First-principles data

## bare (0001) face of ruthenium, reaction [C4H9S]* + MoO2Cl2 → Cl* + [C4H9S]MoO2Cl* at a full inhibitor layer of butanethiol (bound by BuSH → C4H9S* + ½ H2; 5.7 per nm²), less one molecule per cell,, cell footprint 1.57 nm²
rev-vdW-DF2//r²SCAN+rVV10 results
remark: not checked against measurements
reaction energy (from the separated reactants to the adsorbed products): -2.49 eV

## bare (110) face of molybdenum, reaction MoO2Cl2 → MoOCl2* + O* at a full inhibitor layer of N,N-dimethylaniline (bound by PhNMe2 → C8H10N* + ½ H2; 2.0 per nm²), cell footprint 1.54 nm²
optB88-vdW//r²SCAN+rVV10 results
remark: not checked against measurements
reaction energy (from the separated reactants to the adsorbed products): -2.28 eV